amorphous phase of In-Ga-Zn-O with 10:1:1 cation stoichiometry, In atom (bonded to 6 O at 2.09 to 2.37 Å), pristine, quenched model 1 by LAK on r2SCAN geometries (remark: such values missed their lab check, which had only other elements; a learned potential made the glass) -> C_Q (e²qQ/h) of ¹¹⁵In -215 MHz
AlMe2(OiPr) adsorbed on Si(111), with one H on each top Si atom, adsorbed as the whole molecule, 0.87 per square nanometre by RPBE-D3//r2SCAN+rVV10 (remark: not checked against measurements; counts from the monomer, though the vapour can be largely dimers) -> energy of adsorption, negative when adsorption is favorable -0.47 eV
a free-standing (11-20) film of 3 cation layers cut from wurtzite (P63mc) AlN, bare by r2SCAN+rVV10 (remark: the same calculation in HSE06 missed its lab check; the k-mesh can miss a band edge) -> ionisation energy I from bulk E_v (mean of top and bottom faces) 5.97 eV
substitutional Hf at the Si site 4.9 Å below the Ni/Si-terminated NiSi(111) surface, lattice parameters b < a < c by rev-vdW-DF2 -> perpendicular height of hafnium measured from the outermost atoms of the clean surface -4.65 Å, off-site displacement of Hf 0.37 Å, distance from the hafnium atom to its nearest nickel neighbor 2.46 Å, distance from the hafnium atom to its nearest silicon neighbor 2.81 Å, partial charge on Hf from Bader analysis 1.48 e, largest shift in a host atom's position 0.49 Å
one Al-for-Si substitution 3.1 Å deep in C54-type TiSi₂(111) with Si termination, shortest axis a, longest axis c by r2SCAN+rVV10 on rescaled rev-vdW-DF2 geometries (remark: the same calculation in rev-vdW-DF2 missed its lab check on pure metals; the clean surface is partly reconstructed) -> substitution energy of Al for Si relative to bulk Al and bulk Si 0.16 eV, E_segr from a like site at 4.4 Å depth to this site (negative if exothermic) -0.11 eV
Rh [Fm3̄m], vanadium replacing rhodium at the intrinsic stacking fault on the (111) plane by r2SCAN (remark: this method missed its lab check) -> Δγ per 1% of sites (dilute random solution estimate) -14.5 mJ/m²
fcc rhodium (111) junction with a 6-atomic-plane rock-salt TiN(001) liner, layers given from bottom to top, coincidence supercell of 16:11:16 surface cells, strain ≤ 1.6%, close-packed directions rotated by 4° then 4° from one crystal to the next, leads in twin orientation by PBEsol + Landauer transport (remark: the same calculation in r2SCAN missed its lab check on sharp joins of pure metals; an idealized interface; its magnetic state is unsure) -> area-normalized resistance 3.81 fΩ m², 1 − T̄ (T̄ = mean electron transmission probability) 89.4 %, Landauer G/A 0.2347 ×10¹⁵ S/m²
underdense amorphous InGaZnO₄ of density 5.53 g/cm³, In atom (bonded to 5 O; 2.54 Å from the defect) at interstitial H (charge -1; as a hydroxyl; nearest metals Zn at 2.3 Å, In at 2.5 Å, In at 2.6 Å, In at 3.0 Å and Ga at 3.5 Å) by HSE06 on r2SCAN geometries (remark: such values missed their lab check, which had only other elements; a learned potential made the glass; metals trap two of the electrons, and in HSE06 such forms are almost never as stable as charge +1; includes a lasting rearrangement of the glass) -> C_Q (e²qQ/h) of ¹¹⁵In 222 MHz